First-principles data

Task: estimate the PET-MAD-S 1.6 (machine-learned potential) result for Ga4AlZn3 (Imm2).
Answer: enthalpy of mixing ΔH_mix from the Aem2 end members GaAl and GaZn -2.879 meV/atom